Calculated properties

Within r2SCAN+rVV10, Ba6SbS4 (Cmcm) is found to have a shortest Ba–S bond length of 3.12 angstrom and a shortest Ba–Sb bond length of 3.46 angstrom. Within r2SCAN meta-GGA, SrPt2InSn (P21/m) is found to have a worst-axis resistivity scaling figure of merit ρ0 × λ of 42.4 ×10⁻¹⁶ Ω m². ScPt2Al2 (P2_1/m) was studied in r2SCAN meta-GGA, where its Sc 3d electron count per atom (filled states) equals 1.7, its Sc 3d-band center vs. EF (occupied states) equals -2.64 eV, its Pt 5d electron count per atom (filled states) equals 9.0, its Pt 5d-band center vs. EF (occupied states) equals -4.08 eV, its Al 3p electron count per atom (filled states) equals 2.3 and its Al 3p-band center vs. EF (occupied states) equals -3.72 eV. Within r2SCAN meta-GGA, ScAl2Ge (P4/mmm) is found to have a density of states at the Fermi energy of 0.35 per eV per atom. Bi6ZnO4(AsO4)4 (P1) was studied in r2SCAN meta-GGA, where its electric field gradient (EFG) Vzz at zinc nuclei equals 8.25 ×10²¹ V/m², its EFG asymmetry (Zn) equals 0.88, its size of the Zn NMR quadrupolar coupling CQ equals 24.3 MHz and its highest nuclear quadrupole resonance frequency of zinc equals 6.56 MHz. Ag8Au2Ga (C2/m) was studied in r2SCAN meta-GGA, where its average atomic basin volume of silver from Bader analysis equals 16.8 Å3, its average atomic basin volume of gold from Bader analysis equals 19.5 Å3 and its average atomic basin volume of gallium from Bader analysis equals 15.6 Å3. Within r2SCAN meta-GGA, ZrFeAl (Imma) is found to have a density of states at the Fermi energy of 0.55 per eV per atom. GdYCBr2 (P3m1) was studied in r2SCAN+rVV10, where its electric field gradient (EFG) Vzz at carbon nuclei equals 0.174 ×10²¹ V/m² and its EFG asymmetry (C) equals 0.00.